compound, space group, case, functional, remark, volume [Å³ per atom]
Hf2LaNaO6, "Amm2, No. 38", -, MACE-MPA-0 (machine-learned potential), -, 13.9
TiMo, Cmmm, -0.5% biaxial strain in the (001) plane, EAM (force field), doubtful: it relaxed to a cell whose proportions differ from the given one's by over 8%, 16.4
Na2H8AsPO10, Pm, at 3 GPa, DFT (r2SCAN), -, 9.1
FeCuBaYO5, "P4mm, No. 99", -, PET-OMat-S (machine-learned potential), -, 13.5
Co4VTa, "F-43m, No. 216", -, MACE-MPA-0 (machine-learned potential), -, 12.3
Sn2FeCuO6, "R3, No. 146", -, rigid-ion Morse (force field), -, 10.8
Mg3Zn5O8, Cm, -1.5% biaxial strain in the (100) plane, rigid-ion Morse (force field), -, 11.7
HfMgN2, "I-42d, No. 122", -, DFT-PBE, -, 14.3